Computed values

Task: estimate the DFT (r2SCAN) result for Hf1 Mg3 Ni4 (space group P4/mmm).
Answer: NN Hf–Ni separation 2.64 angstrom and NN Mg–Ni separation 2.64 angstrom

Task: estimate the DFT (r2SCAN) result for Ca1 K4 O14 Si4 U1 (space group P-4n2).
Answer: NN Si–O separation 1.58 angstrom, NN U–O separation 1.84 angstrom, NN Ca–O separation 2.32 angstrom and NN K–O separation 2.72 angstrom

Task: estimate the DFT (r2SCAN) result for Li4NpS5 (space group I4/m).
Answer: NN Np–S separation 2.49 angstrom and NN Li–S separation 2.53 angstrom

Task: estimate the r2SCAN+rVV10 result for Ag1 Ca1 La1 Se3 (space group P21/m).
Answer: NN Ag–Se separation 2.66 angstrom, NN La–Se separation 2.99 angstrom and NN Ca–Se separation 3.03 angstrom

Q: What does DFT (r2SCAN) give for C2 S2 Sc1 Y3 (space group P3m1)?
A: The NN Sc–C separation is 2.43 angstrom, the NN Y–C separation is 2.49 angstrom, the NN Sc–S separation is 2.71 angstrom and the NN Y–S separation is 2.83 angstrom.

Q: What does r2SCAN+U give for Mn2 O9 Pa1 Pb3 (space group P-3m1)?
A: The NN Mn–O separation is 1.92 angstrom, the NN Pa–O separation is 2.16 angstrom and the NN Pb–O separation is 2.52 angstrom.

Task: estimate the DFT (r2SCAN) result for Au5 Bi2 F21 (space group P-1).
Answer: NN Au–F separation 1.90 angstrom and NN Bi–F separation 2.19 angstrom

Task: estimate the DFT (r2SCAN) result for Ba3 Cd1 O9 Ru2 (space group P63/mmc).
Answer: NN Ru–O separation 1.89 angstrom, NN Cd–O separation 2.22 angstrom and NN Ba–O separation 2.95 angstrom

Task: estimate the DFT (r2SCAN) result for Zr4RuCu (space group P4/mmm).
Answer: NN Zr–Ru separation 2.82 angstrom and NN Zr–Cu separation 2.87 angstrom

Task: estimate the DFT (r2SCAN) result for Ce1 Co1 K1 S3 (space group Cmcm).
Answer: NN Co–S separation 2.27 angstrom, NN Ce–S separation 2.79 angstrom and NN K–S separation 3.23 angstrom

Task: estimate the DFT (r2SCAN) result for Co1 Fe1 V2 Zr2 (space group Amm2).
Answer: NN V–Fe separation 2.43 angstrom, nearest-neighbour V–V distance 2.49 angstrom, NN Fe–Co separation 2.51 angstrom and NN Zr–Co separation 2.84 angstrom

Q: What does r2SCAN+rVV10 give for K1 La1 Li1 Te4 (space group P4/nmm)?
A: The NN Li–Te separation is 2.79 angstrom, the nearest-neighbour Te–Te distance is 3.16 angstrom, the NN La–Te separation is 3.28 angstrom and the NN K–Te separation is 3.49 angstrom.